{"compound": "BaMgO2", "space_group": "Pnma", "system": "(001)-oriented surface, 6.0 Å thin film", "method": "vdW-DF", "ionization potential (IP) [eV]": 4.42}
{"compound": "CaCo2Si2N", "space_group": "I4/mmm", "system": "(100)-oriented surface, 5.5 Å thin film", "method": "r²SCAN", "E_surf [J m-2]": 2.04}